Pt4Br7F9 (P1)
functional: r2SCAN+rVV10
atomic volume: 19.6 Å³ per atom

Ru5WZr2B2 (P4/mbm)
functional: DFT-r2SCAN
net magnetization: 0.00 μB per atom

Ag2CdSnTe2Se2 (Fmm2)
functional: r2SCAN+rVV10
bulk modulus: 47 GPa

monoclinic VAg3O4
functional: DFT-r2SCAN
bulk modulus: 71 GPa

Ge2P2Se6 (R-3), interstitial H
functional: the study of a defect (r2SCAN+rVV10, against HSE06's band edges)
formation energy of the defect with the Fermi level at mid-gap, under growth conditions that favour it: 0.87 eV

AgBaTeF (P4/nmm)
functional: a search for surface states (r2SCAN+rVV10)
surface band gap (semilocal DFT): 1.77 eV

BeAg24Si7O32 (R3)
functional: DFT-r2SCAN
atomic volume: 12.9 Å³ per atom

Re10VTiN6 (R3m)
functional: DFT-r2SCAN
calculated bandgap: 0.00 eV

Bi3Mg2Br4 (P3)
functional: r2SCAN+rVV10
calculated bandgap: 0.19 eV

Pd2CuAg (R-3m)
functional: DFT-r2SCAN
atomic volume: 14.7 Å³ per atom

ZnIrMg (Imma)
functional: DFT-r2SCAN
ΔHf: -0.38 eV/atom

TlGaS2O8F2 (P21/c)
functional: r2SCAN+rVV10
bulk modulus: 51 GPa